Computed values

## Ru<sub>5</sub>Ir (P-62m)
PET-OMat-S (machine-learned potential) results
remark: without LO-TO splitting
ω<sub>max</sub>(Γ): 256 cm-1

## Sc<sub>6</sub>GeTe<sub>5</sub> (C2/m)
DFT-PBEsol results
remark: without LO-TO splitting
ω<sub>max</sub>(Γ): 259 cm-1

## Pb<sub>2</sub>CdS<sub>3</sub> (Immm)
SevenNet-l3i5 (machine-learned potential) results
remark: without LO-TO splitting
ω<sub>max</sub>(Γ): 217 cm-1

## Ca<sub>4</sub>GeS<sub>5</sub> (I4)
PET-OMat-S (machine-learned potential) results
remark: without LO-TO splitting
ω<sub>max</sub>(Γ): 247 cm-1

## Ga<sub>2</sub>Al<sub>3</sub>PAs<sub>4</sub> (Imm2)
DFT-PBEsol results
remark: without LO-TO splitting
ω<sub>max</sub>(Γ): 415 cm-1

## LuCuO<sub>3</sub> (Pnma)
DFT-PBEsol results
remark: without LO-TO splitting
ω<sub>max</sub>(Γ): 645 cm-1

## ScPd<sub>5</sub>Zn<sub>4</sub> (P4/mmm)
DFT-PBEsol results
remark: without LO-TO splitting
ω<sub>max</sub>(Γ): 263 cm-1

## BaCaCdAs<sub>2</sub> (Cmc2<sub>1</sub>)
DFT-PBEsol results
remark: without LO-TO splitting
ω<sub>max</sub>(Γ): 234 cm-1